Crystal	Space group	System	Method	Zero-phonon line (ZPL) for hole capture at q = 0 [eV]	Relaxation energy for hole capture in charge state 0 [eV]	⟨ħω⟩ (h⁺ capture, initial q = 0) [meV]	Lower bound on the Huang–Rhys factor S for hole capture in charge state 0	Classical barrier for nonradiative hole capture in charge state 0 [eV]	Luminescence peak if a centre of charge 0 captures a hole radiatively [eV]
KCuS	Pnma	F on S's site	r²SCAN+rVV10 with HSE06 band edges	1.56	0.88	20	44.6	0.13	0.68